Simulation summary

With r²SCAN+rVV10, we obtain for COS adsorbed on OH-terminated amorphous HfO2 (6.7 OH nm⁻²) (molecular adsorbate, areal density 0.84 nm⁻²) (remark: one small patch, and a learned potential made the glass) a shortest nonbonded S···Hf distance between adsorbate S and surface Hf of 3.51 Å, a largest change in S-C bond length on adsorption of 0.004 Å and a largest change in C-O bond length on adsorption of 0.000 Å.